BaPtZn3 in I4mm, #107 by DFT (LDA) -> electronic DOS in a window of about ±0.2 eV centered on the Fermi energy 0.457 states/eV per atom
ScTi2Al4 in I4/mmm, #139 by DFT-HSE06 -> C33 196.1 GPa, C44 83.58 GPa, Hill-averaged Poisson ratio 0.213, longitudinal sound velocity vl (polycrystalline) 7.836 km/s, vt (polycrystal) 4.734 km/s, elastic Debye temperature θD 601.2 K
ZnAlBiS in R3m by DFT-PBEsol -> electronic DOS in a window of about ±0.2 eV centered on the Fermi energy 0.100 states/eV per atom, GH 20.83 GPa, Hill Young's modulus EH 54.84 GPa, C11 76.03 GPa, C12 37.29 GPa, C13 30.28 GPa
Na2CdSnCl6 in R3 by DFT-PBEsol -> orientationally averaged effective hole mass (harmonic average) 1.437 mₑ, GH 9.36 GPa, Hill Young's modulus EH 25.31 GPa, C11 40.34 GPa, C12 22.81 GPa
YScCu2Te4 in P2/m, #10 by DFT-HSE06 -> electron band mass 0.38 mₑ
Sr4SeS3 in Pm-3m, #221 by DFT-PBEsol -> formation energy from the elements -2.15 eV per atom
Na2GeBr4 in Cmmm, #65 by TM -> formation energy from the elements -1.32 eV per atom
Ti3AsN2 in P63/mmc, #194, at the lattice parameters of Ti3AuN2 by DFT-r2SCAN (remark: doubtful: the average over energy may be far from the value at the Fermi level itself, and can even change the other way) -> electronic DOS in a window of about ±0.4 eV centered on the Fermi energy 0.616 states/eV per atom
beta-strontium cyanamide in R-3m, #166, under 6 GPa pressure by DFT-PBEsol (remark: without LO-TO splitting) -> ω_max(Γ) 2099 cm-1
Sc2InN3 in Immm, at 15 GPa by DFT-r2SCAN -> longest Sc–X distance (X = first-shell neighbor) 2.236 Å, volumetric strain -6.260 %
ZrRhNiZn in F-43m, #216 by DFT (LDA) -> formation energy from the elements -0.55 eV per atom
Cu2InGaSe4 in I-4, #82, [110] axis strained uniaxially by +2% by SevenNet-0 (machine-learned potential) -> strain energy per atom 1.335 meV atom⁻¹, uniaxial stress (tension positive) 0.892 GPa
AuCu5Ga2 in I4/mmm, #139 by optPBE-vdW -> electronic DOS in a window of about ±0.2 eV centered on the Fermi energy 0.318 states/eV per atom
VTiCN in R3m by DFT-r2SCAN -> electronic DOS in a window of about ±0.2 eV centered on the Fermi energy 0.411 states/eV per atom, average Fermi velocity 4.365 10⁵ m/s
Cs2SnH6 in P-3m1, #164 by DFT-HSE06 (remark: without LO-TO splitting) -> ω_max(Γ) 1585 cm-1
Nb3Co in Fm-3m, #225 by DFT-PBEsol (remark: without LO-TO splitting) -> ω_max(Γ) 238 cm-1